Calculated properties

Calculations on CoNiPd4 intermetallic (C2/m) with r²SCAN yield a formation energy of 0.01 eV/atom.
Calculations on Fe8Sn intermetallic (I4/mmm) with r²SCAN yield a formation energy of 0.12 eV/atom.
Calculations on BaRu4Ge4 (barium ruthenium germanide) (I4/m) with r²SCAN yield a formation energy of -0.34 eV/atom.
With r²SCAN, we obtain for Na2HfSe3 (sodium hafnium selenide) (C2/m) a formation energy of -1.54 eV/atom.